{"compound": "monoclinic HfO₂", "space_group": "P2₁/c", "system": "Ti–In complex (Ti_{Hf}–In_{Hf}), spin-1/2 center with charge 0 and roughly C1 symmetry", "method": "PBEsol on HSE06 geometries", "remark": "a lower, rearranged state exists", "total hafnium spin population [electrons]": -0.03, "total indium spin population [electrons]": 0.00, "total oxygen spin population [electrons]": 1.06, "total titanium spin population [electrons]": -0.03}